First-principles data

| crystal | symmetry | case | method | remark | result |
|---|---|---|---|---|---|
| Al4 As3 In2 Sb3 | P3m1, No. 156 | Te-for-Sb substitution (Te_Sb) (site 3 of 3), sublattice concentration 1/12 | DFT-LDA | - | computed electronic gap between occupied and empty levels 0.000 eV |
| strontium copper tin antimonide SrCu2SnSb2 | P-3m1, No. 164 | Te-for-Sb substitution (Te_Sb), sublattice concentration 1/8 | r²SCAN+SOC | - | density of states within about 0.4 eV of the Fermi energy 0.210 states/eV per atom |
| P1 Te1 Y2(11-20) surface | R-3m, No. 166 | 6.1 Å thick film | GGA-PBEsol | - | work function 3.39 eV |
| CaZrF6 | Cmme | neutral Ca vacancy, 32-atom cell, from the pure elements | HSE | doubtful: it includes the strain energy of another functional's geometry | formation enthalpy 14.95 eV |